formula & space group & case & theory & remark & result \\
\hline
Na2BiNbO6 & R3 & (20-25) surface & r2SCAN & may be polar & surface energy 1.0 J/m² \\
beta-NiGa & - & (110) facet, sites: 2 & RPA, on RPBE's structures & - & adsorption energy of CO in the RPA -0.61 eV \\